Calculated properties

Q: What does r2SCAN give for chromium at the coincidence-lattice interface between Ru(0001) and the Si-terminated (111) face of cubic 3C-SiC (one impurity atom per 0.76 nm², near-coincidence match of 4:3 surface cells, in-plane rotation 30°, misfit accommodated by straining SiC 1.4% and 1.4%) (remark: this method missed its lab check; an idealized interface, with no sites tried inside the SiC; includes a transfer of charge that parted faces wouldn't have)?
A: The change in ideal work of separation per segregant atom, Rice-Wang thermodynamic model, segregant on the SiC fracture surface (negative if embrittling) is 0.31 eV and the change in work of separation per unit area, solute on the SiC fracture surface is 0.07 J/m2.

Task: estimate the r2SCAN result for tungsten at the coherent interface between Rh(111) and Ru(0001) (1 solute per 0.75 nm², 1:1 surface unit cell match, twist angle 0°, Ru strain -0.6% and -0.6%) (remark: this method missed its lab check; an idealized interface, with no sites tried inside the Ru; the host has moments that may be an artifact; the conductor would break within itself first).
Answer: Rice-Wang embrittlement energy per solute atom, signed negative for embrittlers and positive for cohesion enhancers, solute ending up on the Rh fracture surface -0.54 eV and change in work of separation per unit area (solute on the Rh fracture surface) -0.12 J/m2

Task: estimate the RPBE result for the Ni atom at the [1-100]-axis symmetric tilt grain boundary on the (11-23) plane of hcp Ru (0.83 nm² per solute atom) (remark: only its sign in r2SCAN was checked against measurements).
Answer: effect of solute on work of separation, per solute atom, Rice-Wang (positive = cohesion-enhancing, negative = embrittling), without solute rearrangement to other surface sites -0.42 eV

Q: What does r2SCAN give for interstitial N at the coincidence interface of RuAl(110) with O-terminated α-quartz SiO2(0001) (one solute atom per 1.26 nm², matched at 10:6 surface cells, rotated by 0°, SiO2 strained by 1.1% and -1%) (remark: this method missed its lab check; an idealized interface, with no sites tried inside the SiO2; the partner has distorted; may not be fully relaxed; the host has moments that may be an artifact; the interface was relaxed in a higher electronic state; the conductor would break within itself first; the fracture surfaces are metastable; the bare oxygen-rich face may have a lower form)?
A: The change in ideal work of separation per segregant atom, Rice-Wang thermodynamic model, segregant on the RuAl fracture surface (negative if embrittling) is 0.03 eV and the change in work of separation per unit area, solute on the RuAl fracture surface is 0.00 J/m2.

Q: What does PBEsol give for sulfur at the [1-10] tilt Σ11 (113) symmetric coincidence-site-lattice grain boundary in FCC Ag (0.70 nm² per solute atom) (remark: only its sign in r2SCAN was checked against measurements)?
A: The effect of solute on work of separation, per solute atom, Rice-Wang (positive = cohesion-enhancing, negative = embrittling), without solute rearrangement to other surface sites is -1.01 eV.

Q: What does r2SCAN give for P substituting for Mo at the coincidence interface of tetragonal MoSi2(110) with O-terminated α-quartz SiO2(0001) (one solute atom per 1.59 nm², matched at 9:7 surface cells, rotated by 19°, SiO2 strained by 4.4% and 4%) (remark: this method missed its lab check; an idealized interface, with no sites tried inside the SiO2; the partner has distorted; the conductor would break within itself first; the fracture surfaces are metastable; the bare oxygen-rich face may have a lower form)?
A: The change in ideal work of separation per segregant atom, Rice-Wang thermodynamic model, segregant on the MoSi$_{2}$ fracture surface (negative if embrittling) is -0.88 eV and the change in work of separation per unit area, solute on the MoSi$_{2}$ fracture surface is -0.09 J/m2.

Task: estimate the RPBE result for C1 (CaF2-type) NiSi$_{2}$ with W substituted on Ni sites at the Σ11 (113)[1-10] symmetric tilt grain boundary (0.72 nm² per solute atom) (remark: not checked against measurements; the cut leaves faces that lie above the crystal's plain ones).
Answer: effect of solute on work of separation, per solute atom, Rice-Wang (positive = cohesion-enhancing, negative = embrittling), without solute rearrangement to other surface sites 1.35 eV

Task: estimate the RPBE result for Pd substituting for Al at the (211) twin boundary in θ-CuAl$_{2}$ (0.74 nm² per solute atom) (remark: not checked against measurements).
Answer: effect of solute on work of separation, per solute atom, Rice-Wang (positive = cohesion-enhancing, negative = embrittling), without solute rearrangement to other surface sites 0.48 eV

Task: estimate the PBEsol result for Mn substitution for Si at the (113) TB of C54 TiSi$_{2}$ (Γ = 1/0.72 atoms/nm², orthorhombic axes labelled so that a < b < c) (remark: not checked against measurements; the fracture surfaces are metastable; may depend strongly on the coverage).
Answer: effect of solute on work of separation, per solute atom, Rice-Wang (positive = cohesion-enhancing, negative = embrittling), without solute rearrangement to other surface sites 1.36 eV

Task: estimate the r2SCAN result for S at the coincidence interface of Ir(111) with N-terminated WC-type TaN(0001) (one solute atom per 1.02 nm², matched at 16:13 surface cells, rotated by 13.9°, TaN strained by 2.7% and 2.7%) (remark: this method missed its lab check; an idealized interface, with no sites tried inside the TaN; the fracture surfaces are metastable; the host has moments that may be an artifact).
Answer: change in ideal work of separation per segregant atom, Rice-Wang thermodynamic model, segregant on the TaN fracture surface (negative if embrittling) -1.54 eV and change in work of separation per unit area, solute on the TaN fracture surface -0.24 J/m2

Q: What does RPBE give for Ta segregant at the coincidence interface between Rh(111) and β-Si$_{3}$N$_{4}$(0001) (one impurity atom per 1.56 nm², near-coincidence match of 25:3 surface cells, in-plane rotation 30°, misfit accommodated by straining Si$_{3}$N$_{4}$ 2% and 2%) (remark: the same calculation in r2SCAN missed its lab check; an idealized interface, with no sites tried inside the Si3N4; the fracture surfaces are metastable; includes a transfer of charge that parted faces wouldn't have)?
A: The change in ideal work of separation per segregant atom, Rice-Wang thermodynamic model, segregant on the Si$_{3}$N$_{4}$ fracture surface (negative if embrittling) is 3.03 eV.

Task: estimate the PBEsol result for Ge at the coincidence interface of Cu(111) with Ta-terminated trigonal Ta2N(0001) (one solute atom per 0.72 nm², matched at 13:9 surface cells, rotated by 13.9°, Ta2N strained by -1.2% and -1.2%) (remark: the same calculation in r2SCAN missed its lab check; an idealized interface, with no sites tried inside the Ta2N; the conductor would break within itself first).
Answer: change in ideal work of separation per segregant atom, Rice-Wang thermodynamic model, segregant on the Ta$_{2}$N fracture surface (negative if embrittling) -0.63 eV